DFT results

P63/mmc Be(0001) on Pnma NiSi(111), fit 2
functional: r2SCAN+rVV10
interface separation energy: 3.17 J/m^2
minimum distance across the interface d_min: 2.03 Å
work function difference (Be minus NiSi): 0.922 eV

Ni₃Si–Si(110) interface
functional: r2SCAN with HSE06 band edges
ΦBn: 0.479 eV
ΦBp: 0.640 eV

film of NbAs₂(201̄) (C2/m) on MoS₂(0001) (P6₃/mmc), coincidence cell 2
functional: r2SCAN+rVV10
minimum distance across the interface d_min: 3.02 Å
potential step due to the interface dipole: -0.0623 eV

Pbcn FeAl3Si2(001) on I41/amd Mg2NF(001)
functional: r2SCAN+rVV10 with HSE06 band edges
remark: this method failed a lab check: a barrier's change between two metals on one substrate
ΦBn: 0.500 eV
ΦBp: 3.17 eV

film of Pr₂O₂Se(0001) (P3̄m1) on Ta₃N₅(001) (Cmcm)
functional: r2SCAN+rVV10
interface separation energy: 1.66 J/m^2
minimum distance across the interface d_min: 2.03 Å
potential step due to the interface dipole: -0.202 eV

La₀.₅Bi₀.₅Ga₀.₅Y₀.₅O₃/PbZrO₃ heterostructure grown on PbHfO₃(001)
functional: a dielectric-dependent hybrid with spin–orbit coupling
remark: this method failed a lab check: barrier for electrons
CBM of PbZrO₃ relative to La₀.₅Bi₀.₅Ga₀.₅Y₀.₅O₃: 0.0531 eV

trigonal La₉In₃O₂ (P3̄m1)
functional: r²SCAN
modulus of rigidity (G): 27 GPa
Young's modulus E: 70 GPa

I41/amd Sn(100) on R-3m SrSn2As2(0001)
functional: r2SCAN+rVV10
interface separation energy: 0.556 J/m^2
minimum distance across the interface d_min: 3.14 Å
work function difference (Sn minus SrSn₂As₂): 0.351 eV